Relaxed structures from a DFT study of N on O's site next to W on Hf's site in HfZrO4 (Pc); polar orthorhombic phase, Hf and Zr in alternate (001) planes, on the O site with 2 Hf and 1 Zr at a mean 2.11 Å

They can include metastable forms, forms that only their symmetry keeps from distorting, and reference structures, such as a clean host or a free molecule. Many lattices were held, and may come from another functional. Learned potentials proposed many of the starting structures, and made any amorphous part.

A supercell with the defect (23 Hf, 1 N, 95 O, 1 W and 24 Zr atoms, net moment 1 μB), relaxed in HSE06:
144
Lattice="-5.2731 -10.1022 5.0861 -5.25 5.0511 -10.1482 5.2808 -5.0511 -10.1641" pbc="T T T"
Zr -0.112 -1.144 -17.814
O -1.382 -4.854 -16.491
O -1.38 0.189 -16.535
O -0.699 -2.186 -15.974
W -4.95 -8.728 -15.156
Hf -2.402 -6.19 -15.209
Hf 0.201 -3.854 -15.239
Hf -2.422 -1.173 -15.247
O -3.813 -5.235 -13.953
O -1.176 -4.866 -13.969
O -3.806 -0.187 -13.969
O -1.179 0.178 -13.993
O 0.707 -2.855 -13.451
O -4.551 -7.935 -13.37
O -1.914 -7.225 -13.421
O -4.554 -2.879 -13.43
O -1.921 -2.177 -13.444
Zr -5.422 -6.209 -12.658
Zr -0.142 -6.237 -12.685
Zr -2.776 -3.854 -12.678
Zr 2.476 -3.877 -12.695
Zr -0.145 -1.178 -12.699
Zr -2.788 1.192 -12.697
Zr -2.725 -8.92 -12.648
O 3.677 -5.062 -11.567
O -4.022 -10.286 -11.396
O -1.388 -9.934 -11.396
O -4.048 -5.224 -11.395
O 1.146 -5.211 -11.405
O -1.436 -4.874 -11.406
O -4.032 -0.168 -11.409
O -1.406 0.191 -11.424
O -3.345 -7.901 -10.868
O -0.729 -7.265 -10.882
O -3.358 -2.839 -10.883
O 1.91 -2.849 -10.882
O -5.978 -2.198 -10.858
O -0.726 -2.198 -10.9
O -3.357 2.239 -10.899
O -5.973 -7.241 -10.848
Hf 0.198 -8.923 -10.154
Hf 2.805 -6.23 -10.167
Hf -2.442 -1.168 -10.157
Hf -2.44 -11.29 -10.137
Hf -5.064 -8.923 -10.145
Hf -2.446 -6.227 -10.138
Hf -5.076 -3.87 -10.13
Hf 0.168 -3.865 -10.147
Hf -5.074 1.179 -10.145
O 4.154 -4.83 -9.014
O -3.81 -10.277 -8.878
O -1.177 -9.922 -8.883
O -3.818 -5.227 -8.876
O 1.461 -5.217 -8.892
O -6.455 -4.867 -8.871
O -1.182 -4.882 -8.883
O -3.817 -0.176 -8.886
O -6.451 0.186 -8.879
O -1.188 0.176 -8.903
O 0.729 -7.911 -8.364
O 0.711 -2.863 -8.361
O -1.919 -2.188 -8.372
O -4.537 2.202 -8.364
O -1.907 -12.285 -8.343
O -4.547 -7.927 -8.337
O -7.18 -7.233 -8.342
O -1.917 -7.24 -8.347
O 3.36 -7.201 -8.347
O -4.552 -2.867 -8.342
O -7.189 -2.178 -8.325
Zr -0.138 -11.291 -7.639
Zr -2.772 -8.924 -7.592
Zr 2.498 -8.897 -7.617
Zr -5.417 -6.245 -7.596
Zr -0.144 -6.237 -7.604
Zr -8.047 -3.875 -7.596
Zr -2.779 -3.861 -7.597
Zr 2.49 -3.858 -7.626
Zr -5.409 -1.183 -7.598
Zr -0.149 -1.185 -7.614
Zr -2.78 1.182 -7.61
O -1.404 0.177 -6.354
O -4.049 -10.285 -6.325
O 1.231 -10.317 -6.329
O -1.404 -9.991 -6.323
O -4.049 -5.232 -6.323
O 1.227 -5.234 -6.337
O -9.419 -5.117 -6.268
O -6.701 -4.89 -6.319
O -1.411 -4.885 -6.33
O -4.04 -0.171 -6.335
O -3.345 -7.915 -5.792
O 1.914 -7.915 -5.804
O -0.723 -7.281 -5.814
O -5.981 -7.248 -5.782
O 1.918 -2.862 -5.798
O -3.354 -2.849 -5.804
O -5.973 -2.189 -5.788
O -0.724 -2.211 -5.829
O -3.342 2.194 -5.795
N -0.683 -12.494 -5.723
O -8.529 -2.884 -5.708
Hf -5.086 -8.926 -5.071
Hf 0.188 -8.941 -5.071
Hf -2.444 -6.234 -5.066
Hf -5.077 -3.868 -5.058
Hf 0.185 -3.869 -5.065
Hf -2.441 -1.173 -5.075
Hf -2.475 -11.294 -5.043
Hf -7.716 -6.227 -5.034
O -3.834 -10.281 -3.805
O -1.2 -9.918 -3.807
O -9.032 -5.209 -3.759
O -3.811 -5.23 -3.804
O -6.429 -4.875 -3.789
O -1.181 -4.895 -3.815
O -3.827 -0.185 -3.81
O -1.183 0.178 -3.847
O -4.557 -7.927 -3.27
O -7.179 -7.236 -3.266
O -1.925 -7.237 -3.271
O -4.558 -2.871 -3.271
O 0.699 -2.872 -3.28
O -1.914 -2.216 -3.327
O -1.958 -12.242 -3.208
Zr -2.788 -8.915 -2.526
Zr -5.401 -6.245 -2.519
Zr -0.149 -6.242 -2.529
Zr -2.775 -3.865 -2.534
Zr -0.188 -1.171 -2.503
O -1.419 -4.884 -1.257
O -4.046 -10.289 -1.241
O -1.416 -9.918 -1.247
O -4.045 -5.236 -1.244
O -3.353 -7.903 -0.725
O -5.988 -7.258 -0.71
O -3.374 -2.849 -0.741
O -0.742 -2.238 -0.726
Hf -2.46 -11.286 0.016
Hf -5.084 -8.93 0.013
Hf -2.456 -6.23 0.013
O -3.828 -10.292 1.301
O -3.83 -5.22 1.276
O -4.542 -7.905 1.789
